formula  space group  system  functional  result
zinc(II) bromide  I4₁/acd, #142  neutral zinc vacancy, Zn-rich  r²SCAN+rVV10  unrelaxed formation energy 5.20 eV; change of net moment 2 μB
SmCoGe  Pnma, #62  neutral samarium vacancy, Sm-rich  r2SCAN  unrelaxed formation energy 3.44 eV; change of net moment without 4f moments 0.5 μB
α-aluminium oxide hydroxide  -  neutral hydrogen vacancy, H-rich  r2SCAN  unrelaxed formation energy 3.18 eV; change of net moment 1 μB
Zr₄Ni₂H₉  P1̄, #2  neutral hydrogen vacancy, site 2i at 0.37 0.62 0.38, H-rich  r2SCAN  unrelaxed formation energy 0.61 eV; change of net moment 0.0 μB